Simulation summary

Crystal	Symmetry	System	Theory	Remark	Base-10 logarithm of the permeability in atoms per meter per second at 100 °C	Base-10 logarithm of the permeability in atoms per meter per second at 400 °C	Base-10 logarithm of the permeability in atoms per meter per second at 800 °C
Hf	P6_3/mmc, No. 194	Cl interstitial migration, in the fastest direction, within the (001) plane, under 1 bar of Cl2, as if the solution stayed dilute and no compound formed	r²SCAN+rVV10 + harmonic transition-state theory on rescaled r²SCAN geometries and vibrations	not checked against measurements; beyond the dilute limit, so only a formal value	2.0	9.1	12.4